DFT results

BaCe(PO4)2 (space group C2, monoclinic) / r²SCAN / mean Bader charge (Ba): 1.71 e / mean Bader charge (Ce): 2.54 e / mean Bader charge (P): 3.86 e / mean Bader charge (O): -1.50 e
CuInP2Se6 (space group P-31c) / r²SCAN+rVV10 / mean Bader charge (Cu): 0.48 e / mean Bader charge (In): 1.20 e / mean Bader charge (P): 0.40 e / mean Bader charge (Se): -0.41 e
BiO2 (space group R3m, rhombohedral) / r²SCAN / mean Bader charge (Bi): 2.25 e / mean Bader charge (O): -1.12 e
Sr6InAl (space group I4/mmm, tetragonal) / r²SCAN / mean Bader charge (Sr): 0.66 e / mean Bader charge (In): -2.00 e / mean Bader charge (Al): -1.96 e
SmTiGe (space group P4/nmm, tetragonal) / r²SCAN / mean Bader charge (Sm): 1.27 e / mean Bader charge (Ti): 0.85 e / mean Bader charge (Ge): -2.12 e
HgCd2Te3 (space group Cc) / r²SCAN+rVV10 / mean Bader charge (Hg): 0.19 e / mean Bader charge (Cd): 0.60 e / mean Bader charge (Te): -0.46 e
BaErCuSe3 (space group Cmcm) / r²SCAN+rVV10 / mean Bader charge (Ba): 1.45 e / mean Bader charge (Er): 1.88 e / mean Bader charge (Cu): 0.30 e / mean Bader charge (Se): -1.21 e
orthorhombic antiperovskite Ba3SiO / r²SCAN+rVV10 / mean Bader charge (Ba): 1.21 e / mean Bader charge (Si): -2.16 e / mean Bader charge (O): -1.48 e
BaAuSb (space group P63/mmc) / r²SCAN+rVV10 / mean Bader charge (Ba): 1.36 e / mean Bader charge (Au): -0.81 e / mean Bader charge (Sb): -0.55 e
Co3PdSb8 (space group P2/m, monoclinic) / r²SCAN / mean Bader charge (Co): -0.24 e / mean Bader charge (Pd): -0.53 e / mean Bader charge (Sb): 0.16 e
C16H39NaO6Si3 (space group R3, rhombohedral) / r²SCAN+rVV10 / mean Bader charge (Na): 0.89 e / mean Bader charge (H): 0.02 e / mean Bader charge (Si): 3.02 e / mean Bader charge (C): -0.18 e / mean Bader charge (O): -1.28 e
Co12Zn2P7 (space group P-6, hexagonal) / r²SCAN / mean Bader charge (Co): 0.16 e / mean Bader charge (Zn): 0.72 e / mean Bader charge (P): -0.47 e